## Sr3ScV2O9 (space group P-3m1)
r2SCAN+U results
density of electronic states at εF: 0.17 per eV per atom

## CaAl3 (space group R-3m)
DFT-r2SCAN results
density of electronic states at εF: 0.41 per eV per atom

## Mg4Rh3Pd (space group I4/mmm)
DFT-r2SCAN results
density of electronic states at εF: 0.43 per eV per atom

## cubic In1 Sb1 Ta6 (space group Pm-3)
DFT-r2SCAN results
density of electronic states at εF: 1.24 per eV per atom